Simulation summary

compound; space group; system; functional; remark; bulk modulus K [GPa]
lithium ytterbium telluride LiYbTe2; Imma, #74; -; DFT-PBEsol; -; 45
nickel tantalate; Cmmm, #65; -; MACE-MPA-0 (machine-learned potential); not the ground state; 186
Nb-Mo-Pd compound Nb6MoPd; Cmmm, #65; -; MACE-MPA-0 (machine-learned potential); -; 195
Hf-Nb-Zn compound Hf3NbZn8; P3m1, #156; -; PET-OMat-S (machine-learned potential); -; 114
rubidium magnesium chromium bromide RbMgCrBr6; P312, #149; -; PET-OMat-S (machine-learned potential); -; 14
Ti2MnPt2CuMg2; P-4m2, #115; -; MACE-MPA-0 (machine-learned potential); -; 122
scandium titanium bismuth antimonide Sc2Ti2BiSb; I4mm, #107; -; PET-MAD-S 1.6 (machine-learned potential); -; 72
Al4CN2O; I-42m, #121; -; SevenNet-l3i5 (machine-learned potential); -; 171
LuZrSbO6; P312, #149; -; DFT-r2SCAN; -; 162
Sc-Ru-Al compound ScRuAl5; P4/mmm, #123; -; DFT-PBEsol; -; 107
C5H4I2OS2; C2/c, #15; -; rVV10; -; 15
barium nickel silver silicide Ba2NiAg3Si2; P3m1, #156; -; DFT-PBEsol; -; 59
cobalt rhodium arsenide CoRhAs2; P-3m1, #164; -; DFT-r2SCAN; -; 176
Mn-Fe-Co compound MnFe14Co; Cmmm, #65; -; MEAM (force field); -; 177
Mn4SnC2As; P-6m2, #187; -; DFT-PBEsol; not the ground state; 188
magnesium cadmium mercury sulfide MgCdHgS3; C222_1, #20; -; DFT-r2SCAN; -; 60
Yb-Cu-In compound YbCuIn5; P4/mmm, #123; -; MACE-MPA-0 (machine-learned potential); -; 47
Sr7In3O2; Cmmm; -; MACE-MPA-0 (machine-learned potential); -; 36
hafnium tantalum tungsten carbide HfTa2WC3; R3m, #160; -; PET-OMat-S (machine-learned potential); -; 261
zirconium iridium bismuth antimonide Zr6IrBiSb; P-62c, #190; -; PET-OMat-S (machine-learned potential); -; 108
WMoN2; P-6m2; on the lattice of NbMoN2; DFT-r2SCAN; doubtful: the result may have an error that comes from the set-up or the analysis; 330
strontium cobalt hydride Sr2CoH5; I4mm, #107; on the lattice of Sr2IrH5; MACE-MPA-0 (machine-learned potential); -; 33
potassium hexahydridosilicate; Fm-3m, #225; -; DFT-r2SCAN; -; 21
Fe-Ni-Pb compound Fe2Ni9Pb; P4/mmm, #123; on the lattice of Fe2Ni9Ge; DFT-PBEsol; -; 272